Calculated properties

Formula & Space group & Case & Method & Remark & Result & measured \\
\hline
NaLiMoO$_4$ & #82 & - & HSE06 hybrid DFT & - & E$_{form}$ -2.12 eV/atom & - \\
YCoZn$_4$ & #216 & at p = 7.5 GPa & r2SCAN meta-GGA & - & cell parameter a 7.004 Å; density ρ 7.913 g/cm³; mean nearest-neighbor separation 2.601 Å; minimum first-shell distance around Co 2.901 Å; distance from Co to its farthest first-shell neighbor 3.033 Å; volumetric strain -5.834 % & - \\
Y$_2$Ni$_2$Zn & #71 & +0.75% [100]/[010] shear strain & r2SCAN meta-GGA & - & mean nearest-neighbor separation 2.615 Å; minimum first-shell distance around Y 2.806 Å; distance from Y to its farthest first-shell neighbor 3.501 Å & - \\
LaNiO$_2$ & #123 & +2.4% [001] uniaxial strain & HSE06 hybrid DFT & - & volume per atom 13.4 Å³/atom & - \\
Au3Cu & P21/m & - & DFT-LDA & doubtful: it includes the strain energy of another functional's geometry & relative energy E$_{rel}$ (reference: Pmmn structure) -5.02 meV per atom & - \\
face-centered cubic Pt & - & -3.6% [001] uniaxial strain & r2SCAN meta-GGA & - & density ρ 21.20 g/cm³; mean nearest-neighbor separation 2.763 Å; minimum first-shell distance around Pt 2.763 Å; distance from Pt to its farthest first-shell neighbor 2.835 Å; mean transverse strain ε$_{trans}$ 1.672 % & unstrained Pt (fc cubic, Fm-3m): density = 21.5 g/cm³ (293 K) \\
Cd$_2$Hg$_2$ZnSe$_5$ & #119 & - & HSE06 hybrid DFT & - & calculated direct band gap 0.791 eV & - \\
Cu$_4$MnSi$_2$S$_7$ & #5 & - & WC & - & largest single-site spin moment (m$_{max}$) 4.464 μ_B & - \\
CrPt & #123 & -2% [001] uniaxial strain & DFT-LDA & - & magnetization M 0.00 μB per atom & - \\
NaCdPbSb & #216 & - & MACE-MPA-0 (machine-learned potential) & without LO-TO splitting & ω$_{max}$(Γ) 126 1/cm & - \\
Fe$_3$Pt$_2$Pd & #123 & parallel spins & DFT (PBEsol) & - & cell parameter a 2.681 Å; cell length c 11.14 Å; density ρ 13.77 g/cm³; mean nearest-neighbor separation 2.652 Å & - \\
Co$_2$CuAl$_3$ & #156 & - & PBEsol+DMFT & - & largest long-lived d-shell local moment in the paramagnetic state 1.174 μ_B; maximum equal-time d-shell moment 1.723 μ_B; ratio of the quasiparticle effective mass to the band mass 2.711 & - \\
Ba5Bi2OTe & P4/mmm & - & MN12-SX & - & calculated direct band gap 1.000 eV & - \\
MnNi$_3$Al$_2$ & #123 & - & SevenNet-l3i5 (machine-learned potential) & - & bulk modulus B 123 GPa & - \\
Ba$_2$CoPtN & #123 & - & RPA@r²SCAN & not the ground state; doubtful & E$_{form}$ -0.52 eV/atom & - \\
Ge & P6/mmm & - & r2SCAN meta-GGA & - & density ρ 6.485 g/cm³; mean nearest-neighbor separation 2.658 Å; cell parameter a 2.842 Å; cell length c 2.658 Å; mean bond length between the Ge site and its 8 nearest neighbours 2.796 Å & Ge (diamond, Fd-3m): density = 5.327 g/cm³ (298 K) \\
NaCd2InS4 & Amm2 & - & DFT (PBEsol) & - & volume per atom 25.5 Å³/atom & - \\
FeCoC & P2/m & spins 90° spiral & DFT-LDA & - & magnetization M 0.00 μB per atom & - \\
Hf2Co2Zn & Immm & - & vdW-DF-cx & - & volume per atom 15.0 Å³/atom & - \\
Al$_3$N$_2$As & #36 & (001) biaxial strain, ε = +0.75% & r2SCAN meta-GGA & - & volume per atom 13.5 Å³/atom & - \\
Hf6Bi2As & P-62m & - & DFT (PBEsol) & - & E$_{form}$ -0.39 eV/atom & - \\
C$_7$H$_3$F$_2$N & #11 & at p = 3 GPa & rVV10 & - & lowest zone-center optical phonon frequency (negative if imaginary) 44.19 1/cm & - \\
LiICl2 & P63/mmc & - & vdW-DF-cx & - & volume per atom 26.5 Å³/atom & - \\
ordered AlP$_{0.6}$As$_{0.4}$ & #5 & - & DFT (PBEsol) & - & polycrystalline longitudinal sound velocity 6.874 km/s; polycrystalline transverse sound velocity 3.839 km/s; θ$_D$^el 458.3 K & - \\